Computed values

optB88-vdW on rev-vdW-DF2 geometries run on bare Cu2O(111), ordered monolayer of C6H6O (R-OH → RO* + H*, R = phenyl, H* on a surface anion), 4.84 molecules per nm², 3 per cell (remark: not checked against measurements; a non-stoichiometric surface may be more stable; not every molecule is bonded to the surface; protons moved, so the layer isn't quite the equation's product; includes a rearrangement of the surface) finished: monolayer formation energy per molecule from the uncoated substrate and the vapor (negative values favorable) = -1.40 eV
BEEF-vdW on rev-vdW-DF2 geometries run on clean monoclinic HfO2(-111), ordered monolayer of the alcohol C10H5F17O (R-OH → RO* + H*, R = 1H,1H,2H,2H-perfluorodecyl, H* on a surface anion), coverage 3.44 molecules nm⁻², 3 per surface cell (remark: not checked against measurements; protons moved, so the layer isn't quite the equation's product) finished: monolayer formation energy per molecule from the uncoated substrate and the vapor (negative values favorable) = -1.91 eV